ScAgSe2 (P212121), (001) surface, 13.1 Å film by r²SCAN -> calculated smallest direct gap 1.278 eV
wurtzite-derived MoN$_4$Zn$_3$, substitutional sulfur on the nitrogen site (site 2 of 3), 1 in every 16 substituted by HISS (remark: doubtful) -> calculated widest gap near the Fermi level 1.981 eV